r2SCAN gives Cu2ZnZrSSe3 in P1 an E_f of -0.82 eV/atom.